Simulation summary

ωB97M-V//r2SCAN+rVV10 gives the reaction PH3 → PH2* + H* (with the H going to the surface's O, opening one of the surface's Si-O bonds) on methylated a-SiO$_2$ slab modeling SiOCH, bearing 2.8 Si-CH$_3$ groups and 1.4 OH groups per nm² (cell footprint 1.45 nm²) (remark: not checked against measurements; one patch of a glass that a learned potential made; the slab may have a lower form) a reaction energy from the separated reactants to the adsorbed products of 1.39 eV.
DD-PBE0 gives V_O in a-Ga-Zn-O (Ga:Zn = 1:1) (realization no. 1 of the 162-atom cell) (remark: a learned potential made the glass; not checked against measurements) a percolation threshold energy for long-range hopping above the most stable site, charge state +2 of 1.89 eV.
PBE0-D3(BJ)//ωB97X-D3(BJ) predicts that the gas-phase DEA reaction CuCl$_2$ + e⁻ → CuCl + Cl⁻ (remark: not checked against measurements; the double hybrid and the other functionals disagree) has a thermochemical reaction threshold ΔE(0 K) of -0.76 eV.
DFT-HSE06 gives interstitial H next to interstitial H in hexagonal La2O3 in P-3m1 (in its lowest form at each charge) (remark: the pair may not be bound; not checked against measurements) a V$_{rel}$ (q = -2, E$_F$ = VBM) of 7.9 Å³, a charge-state -2 relaxation volume, Fermi level pinned to the conduction band edge of 6.3 Å³, a dE_f/dε_∥ ((001) biaxial strain, tension positive, charge state -2, E$_F$ = E$_{VBM}$) of -193 meV/%, a dE_f/dε for uniaxial stress ∥ [100] (ε > 0 in tension, q = -2, E$_F$ = E$_{VBM}$, min. over orientations) of -38 meV/% and a formation energy change per unit tensile strain under [100] uniaxial stress, highest value over orientations, q = -2, E$_F$ at the valence band maximum of -21 meV/%.